Computed values

Crystal & Method & Remark & Total dielectric constant (electronic + ionic) \\
\hline
Si$_{0.57}$Ba$_{0.27}$B$_{0.16}$O$_{0.582}$N$_{0.712}$ glass & DFT (r2SCAN) & a learned potential made the glass & 9.334 \\
amorphous Ti56Ba25Nb14Ga5 oxide & DFT (r2SCAN) & a learned potential made the glass & 19.578 \\
55.2Al$_{2}$O$_{3}$·17.2B$_{2}$O$_{3}$·27.6TiO$_{2}$ glass & DFT (r2SCAN) & a learned potential made the glass & 9.217 \\
Ge$_{15}$Te$_{10}$Se$_{75}$ glass & DFT (r2SCAN) & a learned potential made the glass & 9.960 \\
70.1ZrO$_{2}$·16.9La$_{2}$O$_{3}$·13Al$_{2}$O$_{3}$ glass & DFT (r2SCAN) & a learned potential made the glass & 21.424 \\
Al$_{0.59}$La$_{0.27}$Hf$_{0.07}$Si$_{0.07}$O$_{0.903}$N$_{0.445}$ glass & DFT (r2SCAN) & a learned potential made the glass & 16.131 \\
(In$_{2}$O$_{3}$)$_{0.613}$(SiO$_{2}$)$_{0.387}$ glass & DFT (r2SCAN) & a learned potential made the glass & 13.261 \\
77.3SnO$_{2}$·22.7Al$_{2}$O$_{3}$ glass & DFT (r2SCAN) & a learned potential made the glass & 12.466 \\
83HfO$_{2}$·17Ta$_{2}$O$_{5}$ glass & DFT (r2SCAN) & a learned potential made the glass & 18.980 \\
Ge$_{26}$As$_{34}$Se$_{40}$ glass & DFT (r2SCAN) & a learned potential made the glass & 11.903 \\
amorphous Hf46La39Zr15 oxide & DFT (r2SCAN) & a learned potential made the glass & 22.993 \\
56.1SnO$_{2}$·22.3Al$_{2}$O$_{3}$·21.6Ga$_{2}$O$_{3}$ glass & DFT (r2SCAN) & a learned potential made the glass & 11.256 \\
Ge$_{16}$Te$_{9}$Se$_{75}$ glass & DFT (r2SCAN) & a learned potential made the glass & 10.735 \\
amorphous Ga31Zn30Sn24In15 oxide & DFT (r2SCAN) & a learned potential made the glass & 12.734 \\
29In$_{2}$O$_{3}$·43.9SnO$_{2}$·27.1SiO$_{2}$ glass & DFT (r2SCAN) & a learned potential made the glass & 12.628 \\
amorphous Hf66Ti28Nb6 oxide & DFT (r2SCAN) & a learned potential made the glass & 22.246 \\